When SrCu₇O₁₂ [#204] is calculated with HSE06, the density of states within about 0.4 eV of the Fermi level is 0.211 states/eV per atom.
When ordered Hf₀.₅Ti₀.₅Pd₂Al [#187] is calculated with r2SCAN, the formation energy is -0.78 eV per atom.